Calculated properties

Calculations on a C atom (bonded to H, C and N; 1.1 Å below the adsorbate-free surface's top heavy atom) of intact adsorbed imidazole on amorphous HfO2 with a surface OH density of 6.7 nm⁻² (surface coverage 0.84 nm⁻²) with PBEsol ΔSCF on r2SCAN+rVV10 geometries (remark: not checked against measurements; one small patch, and a learned potential made the glass) yield a core-level C 1s binding-energy shift (relative to C bonded to H, C and N in gaseous imidazole, 1.37 and 1.37 Å from its heavy neighbours) of -0.80 eV.

Calculations on a C atom (in a molecule with no bond to the surface; bonded to 2 C and S) of intact adsorbed PhSH on amorphous Al2O3 with 7.2 OH per nm² (coverage 0.90 per nm²) with r2SCAN ΔSCF on r2SCAN+rVV10 geometries (remark: not checked against measurements; one small patch, and a learned potential made the glass; the surface is metastable, as it has a lower form) yield a core-level C 1s binding-energy shift (relative to C bonded to 2 C and S in gaseous PhSH) of -0.13 eV, an initial-state part of the C 1s shift (relative to C bonded to 2 C and S in gaseous PhSH) of 0.71 eV and a final-state (screening) part of the C 1s shift (relative to C bonded to 2 C and S in gaseous PhSH) of -0.84 eV.

With PBEsol ΔSCF on HSE06 geometries, we obtain for a C atom (bonded to 1 H at 1.08 Å and 3 Si at 1.86 to 1.87 Å; bonded to the added H; 3.9 Å into the 4H-SiC from the interface) at a Si vacancy with added 4 H (charge 0; 1.9 Å into the 4H-SiC from the interface) in a stack of nitrided SiO2 on 4H-SiC(11-20) (remark: atoms' shifts narrowly missed their lab check; one small model of the interface) a C 1s binding energy shift with respect to the same atom without the defect of -0.03 eV, an initial-state component of the C 1s CLS vs. the same atom in the defect-free cell of -0.26 eV and a screening part of the defect-induced C 1s core-level shift (same atom, with vs. without the defect) of 0.23 eV.

With r2SCAN ΔSCF on r2SCAN+rVV10 geometries, we obtain for a C atom (in C6H5S; bonded to H and 2 C, and to Ru of the surface; C-C 1.44 Å, C-surface Ru 2.18 Å; one of 2 alike) of reacted PhSH (split into C6H5S (on Ru) and H (on Ru)) on pristine Ru(0001) (surface coverage 0.99 nm⁻²) (remark: not checked against measurements; other products may be lower) a core-level C 1s binding-energy shift (relative to C bonded to H and 2 C in gaseous PhSH, 1.39 and 1.39 Å from its heavy neighbours, after adding the adsorbate-free surface's work function) of -1.13 eV, an initial-state part of the C 1s shift (relative to C bonded to H and 2 C in gaseous PhSH, 1.39 and 1.39 Å from its heavy neighbours, after adding the adsorbate-free surface's work function) of 1.59 eV and a final-state (screening) part of the C 1s shift (relative to C bonded to H and 2 C in gaseous PhSH, 1.39 and 1.39 Å from its heavy neighbours, after adding the adsorbate-free surface's work function) of -2.72 eV.

Calculations on a C atom (in CH3; bonded to 3 H, and to Si of the surface) of reacted AlMe3 (split into C2H6AlCl (with Cl from the slab, with no bond to the surface) and CH3 (on Si)) on Si(100)-(2×1), with one Cl on each dimer atom (coverage 0.85 per nm²) with HSE06 ΔSCF on r2SCAN+rVV10 geometries (remark: not checked against measurements; other products may be lower) yield a C 1s core-level shift (CLS) referenced to C coordinated by 3 H and Al in the free AlMe3 molecule of -0.02 eV.

With HSE06 ΔSCF on r2SCAN+rVV10 geometries, we obtain for a C atom (in C3H6O; bonded to 3 H and C; one of 2 alike) of reacted acetone (turned into C4H9O (with CH3 from the slab, on Si)) on TMS-functionalized α-cristobalite SiO2(101) with 2.4 O-TMS and 2.4 OH per nm² (surface coverage 0.61 nm⁻²) (remark: not checked against measurements; one of several forms of this termination; other products may be lower) a core-level C 1s binding-energy shift (relative to C bonded to 3 H and C in gaseous acetone) of -1.99 eV.

Calculations on a C atom (bonded to 3 H and N; one of 6 alike) of intact adsorbed SiH(NMe2)3 on pristine Rh(111) (surface coverage 1.01 nm⁻²) with RPBE ΔSCF on r2SCAN+rVV10 geometries (remark: not checked against measurements; partly dissociated, with a bond stretched by over 18%; at best metastable, as a reacted form is lower) yield a C 1s core-level shift (CLS) referenced to C with 3 H and one N as bonded neighbors in the free SiH(NMe2)3 molecule, corrected by adding the work function of the adsorbate-free surface of -1.17 eV.

Calculations on a C atom (bonded to H and 2 C; one of 3 alike) of intact adsorbed benzene on pristine Co(0001) (surface coverage 1.19 nm⁻²) with PBEsol ΔSCF on r2SCAN+rVV10 geometries (remark: not checked against measurements) yield a core-level C 1s binding-energy shift (relative to C bonded to H and 2 C in gaseous C6H6, after adding the adsorbate-free surface's work function) of -0.60 eV.